## tetragonal CdMgTe2 (P-4m2), -1.5% (001) biaxial strain
r2SCAN results
out-of-plane strain normal to (001): 2.008 %

## tetragonal GaAuNi2 (P4/mmm), -1.2% (001) biaxial strain
r2SCAN results
out-of-plane strain normal to (001): 1.563 %

## tetragonal Pb4SSe2Te (P4/mmm), -0.5% (001) biaxial strain
r2SCAN results
out-of-plane strain normal to (001): 0.083 %

## tetragonal SiGe3O8 (P-4), -2.4% (001) biaxial strain
HSE06 results
out-of-plane strain normal to (001): 1.667 %

## tetragonal GaZn2PN4 (I-4), +2% (001) biaxial strain
HSE06 results
out-of-plane strain normal to (001): -2.288 %

## FeSi2 (P4/mmm), -2.4% biaxial strain in the (001) plane
r2SCAN results
out-of-plane strain normal to (001): 1.048 %

## tetragonal In2AlMg (I-4m2), -1.5% (001) biaxial strain
r2SCAN results
out-of-plane strain normal to (001): 1.581 %

## monoclinic PbAgBr3 (Pm), +1.2% (001) biaxial strain
r2SCAN results
out-of-plane strain normal to (001): -1.611 %